Compound & System & Theory & Remark & net Si loading per cycle at T = 100 °C [atoms/nm²] & net Zr loading per cycle at T = 100 °C [atoms/nm²] & net Si loading per cycle at T = 200 °C [atoms/nm²] & net Zr loading per cycle at T = 200 °C [atoms/nm²] & net Si loading per cycle at T = 300 °C [atoms/nm²] & net Zr loading per cycle at T = 300 °C [atoms/nm²] \\
\hline
thermal ALD of ZrSi2 on Si-terminated ZrSi2(021) (axes c < a < b) from ZrCl4, then SiH4 & doses: 10 Pa for 2 s then 100 Pa for 10 s, with 5 s purges & a mean-field microkinetic model on optB88-vdW//rev-vdW-DF2 (worse than guessing on published processes) & this model missed its lab check; some by-products' volatility is assumed; no growth of ZrSi2; that may be false, as this functional puts deposition too far uphill & 0.00 & 0.00 & 0.00 & 0.00 & 0.050 & 0.025 \\